First-principles data

r²SCAN predicts that the (010) surface of LaCoN3 (space group C2/m) (4.0 Å film) has a mean nearest-neighbour (NN) spacing of 1.627 Å, a height difference between the highest and lowest nuclei in the film of 2.608 Å and a minimum interatomic distance of 1.182 Å. GGA-PBEsol gives the (100) surface plane of tetragonal Sn2Pb3S4Se (space group I4mm, no. 107) (8.3-Å-thick slab) a mean nearest-neighbour (NN) spacing of 2.704 Å, a height difference between the highest and lowest nuclei in the film of 7.591 Å and a minimum interatomic distance of 2.637 Å. r²SCAN predicts that the (110) surface plane of tetragonal intermetallic Ti2Ag5 (space group I4/mmm, no. 139) (6.1-Å-thick slab) has a mean nearest-neighbour (NN) spacing of 2.814 Å, a height difference between the highest and lowest nuclei in the film of 4.166 Å and a minimum interatomic distance of 2.722 Å. r²SCAN gives the (100) surface plane of tetragonal RhNiP (rhodium nickel phosphide) (space group P4/nmm, no. 129) (5.2-Å-thick slab) a mean nearest-neighbour (NN) spacing of 2.245 Å, a height difference between the highest and lowest nuclei in the film of 3.474 Å and a minimum interatomic distance of 2.210 Å. GGA-PBEsol gives a (11-20) film of TiAuAl (about 11 Å thick, with Sn for the outermost Al) a mean nearest-neighbour (NN) spacing of 2.645 Å, a thickness d from the bottommost to the topmost atom of 9.389 Å and a nearest-neighbour distance from a substitution site to the rest of the slab of 2.766 Å. r²SCAN gives the (10-10) surface plane of hexagonal intermetallic YAgSn (space group P63mc, no. 186) (12.1-Å-thick slab) a mean nearest-neighbour (NN) spacing of 2.893 Å, a height difference between the highest and lowest nuclei in the film of 10.94 Å and a minimum interatomic distance of 2.790 Å. r²SCAN gives the (11-20) surface plane of rhombohedral intermetallic MgYAu4Zn2 (space group R-3m, no. 166) (4.5-Å-thick slab) a mean nearest-neighbour (NN) spacing of 2.718 Å, a height difference between the highest and lowest nuclei in the film of 2.461 Å and a minimum interatomic distance of 2.697 Å. r²SCAN gives the (100) surface plane of tetragonal LuCo2Ge2 (lutetium cobalt germanide) (space group I4/mmm, no. 139) (3.9-Å-thick slab) a mean nearest-neighbour (NN) spacing of 2.376 Å, a height difference between the highest and lowest nuclei in the film of 2.838 Å and a minimum interatomic distance of 2.319 Å.